Computed values

Task: estimate the GW (G0W0 from PBE) result for InAlAsSb (Pmm2).
Answer: calculated direct gap E_g,dir 0.616 eV

Task: estimate the PET-MAD-S 1.6 (machine-learned potential) result for K6NBr3 (Fm-3m, cubic).
Answer: ΔE_f -1.03 eV per atom

Task: estimate the LDA result for InBAs2 (P-4m2, tetragonal).
Answer: volume per atom 19.6 A^3/atom

Task: estimate the PBEsol result for PbTiO4 (Cmmm, orthorhombic) (+2.4% equibiaxial strain in (001)).
Answer: average electron effective mass 0.27 m0